Calculated properties

LiCmCu₂P₂ (P-3m1, #164) | r²SCAN | formation energy with spin-orbit coupling: -0.850 eV/atom | states at Fermi level with spin-orbit coupling: 0.05 per eV per atom
Cm4BCl5 (C2/m) | r2SCAN+rVV10 | formation energy with spin-orbit coupling: -1.815 eV/atom | states at Fermi level with spin-orbit coupling: 0.08 per eV per atom
LaCmPo₆ (Amm2, #38) | r2SCAN+rVV10 | formation energy with spin-orbit coupling: -0.858 eV/atom | states at Fermi level with spin-orbit coupling: 0.28 per eV per atom
Cm₃PS₂ (Immm, #71) | r²SCAN | formation energy with spin-orbit coupling: -2.016 eV/atom | states at Fermi level with spin-orbit coupling: 0.44 per eV per atom
Cm₃ReN₆ (Cmc2₁, #36) | r²SCAN | formation energy with spin-orbit coupling: -1.012 eV/atom | states at Fermi level with spin-orbit coupling: 0.39 per eV per atom